First-principles data

| Formula | Space group | System | Theory | Remark | Mean electron mass [electron masses] |
|---|---|---|---|---|---|
| NaLiV2S4 | P-3m1, #164 | cell parameters taken from NaLiTa2S4 | rVV10 | doubtful: the gap is so narrow that the bands may be inverted | 1.01 |
| KTlAu2I4 | I222, #23 | -1.2% isotropic strain within the (010) plane | PBEsol | doubtful | 0.73 |
| CsRbCa2Sb2 | P4mm, #99 | - | PBEsol | doubtful | 0.59 |
| La2ZnPtO6 | R-3 | - | vdW-DF-cx | - | 1.50 |